Li2AgF3 [Immm]
functional: HSE06
calculated bandgap energy: 3.54 eV

TiMnCoGe [F-43m]
functional: r2SCAN
formation enthalpy: -0.35 eV per atom

trigonal K2Mg2O7Si2 [P-31m], at 4.5 GPa
functional: PBEsol
remark: without LO-TO splitting
highest optical phonon frequency at Γ: 952 1/cm

tetragonal STeZn2 [P-4m2], +1.6% uniaxial strain along [001], other dimensions held
functional: PBEsol
calculated bandgap energy: 0.82 eV
experimental value: unstrained ZnS0.5Te0.5 (alloy): band gap 2.36 eV

triclinic Mo4W [P-1]
functional: PET-OMat-S (machine-learned potential)
highest zone-center phonon frequency of the computed cell: 253.7 1/cm

trigonal ReSe3TeW [P3m1]
functional: r2SCAN+D3(BJ)-ATM
calculated bandgap energy: 0.00 eV

orthorhombic CsFr3H4Pt2 [Amm2]
functional: HISS
calculated bandgap energy: 2.26 eV

B2AsSb [R3m], -1.5% uniaxial strain along [1-100]
functional: evGW0@r2SCAN
calculated min. direct gap: 2.281 eV